First-principles data

## Rb3S6ThY2 (space group C2/m)
r2SCAN+rVV10 results
spectral extent of optical hyperbolicity: 0.06 eV
mean imaginary dielectric constant ε₂ due to interband transitions at wavelengths of 800 to 2500 nm: 0.74

## Cr3Cu2S8Sb (space group R-3m)
HSE results
calculated Eg^dir: 0.26 eV

## Ta2Ni3S8 (space group Pbam)
r2SCAN with spin–orbit coupling results
spin splitting ΔEVB: 0.00 meV
valence-band spin-splitting coefficient α: 0.00 eV Å
conduction-band spin splitting: 0.00 meV
conduction band spin splitting parameter αc: 0.00 eV Å

## CuSr6Zn (space group Amm2)
r²SCAN results
net magnetic moment μ: 0.0 μB per atom